Computed values

Fe3Pt (Fm-3m, no. 225) by r2SCAN meta-GGA => lead of parallel spins over the best other order 193 meV per magnetic atom
Sc2Mn3Ru (P63/mmc) by r2SCAN meta-GGA (remark: the magnetic order is undecided) => lead of parallel spins over the best other order -226 meV per magnetic atom